First-principles data

r²SCAN-D4//ωB97X-D3(BJ) run on gaseous SeH(OSiMe3), name: hydrido(trimethylsiloxo)selenium (remark: not checked against measurements) finished: IP_vert = 8.63 eV, adiabatic IE = 8.05 eV, adiabatic EA = 1.18 eV, VDE of the anion = 2.80 eV
B2GP-PLYP-D3(BJ)//ωB97X-D3(BJ) run on gaseous Cr(CO)4(NCMe), name: (acetonitrile)tetracarbonylchromium (remark: not checked against measurements; the double hybrid and the other functionals disagree; this method's vertical and adiabatic electronic energies are in an impossible order, so at least one is poor) finished: IP_vert = 8.06 eV
B2GP-PLYP-D3(BJ)//ωB97X-D3(BJ) run on gaseous CrOCl4, name: tetrachlorooxochromium (remark: not checked against measurements) finished: IP_vert = 11.22 eV
ωB97M-V//ωB97X-D3(BJ) run on gaseous CoCp(CO)(py), name: carbonyl(cyclopentadienyl)(pyridine)cobalt (remark: not checked against measurements; a ground state's spin is unsure) finished: IP_vert = 6.04 eV, adiabatic IE = 5.51 eV
B2GP-PLYP-D3(BJ)//ωB97X-D3(BJ) run on gaseous Se(NEt2)(OH), name: (diethylamido)(hydroxo)selenium (remark: not checked against measurements) finished: IP_vert = 8.42 eV, adiabatic EA = 0.31 eV, VDE of the anion = 1.87 eV
B2GP-PLYP-D3(BJ)//ωB97X-D3(BJ) run on gaseous YCl2(NEt2), name: dichloro(diethylamido)yttrium (remark: not checked against measurements) finished: IP_vert = 8.12 eV, adiabatic IE = 7.61 eV, E(neutral) − E(anion) with both at the neutral equilibrium geometry = 0.15 eV, EA_ad (rearranged anion structure) = 0.96 eV, vertical detachment energy of the isomerized anion = 1.19 eV
B2GP-PLYP-D3(BJ)//ωB97X-D3(BJ) run on gaseous CrO2(NEtMe)2, name: bis(ethylmethylamido)dioxochromium (remark: not checked against measurements; the double hybrid and the other functionals disagree) finished: IP_vert = 10.22 eV, adiabatic IE = 9.57 eV, E(neutral) − E(anion) with both at the neutral equilibrium geometry = -0.37 eV, adiabatic EA = 0.64 eV
CCSD(T)//ωB97X-D3(BJ) run on gaseous S(OEt)2, name: diethoxosulfur (remark: not checked against measurements) finished: IP_vert = 8.54 eV, adiabatic IE = 7.96 eV, adiabatic EA = 0.09 eV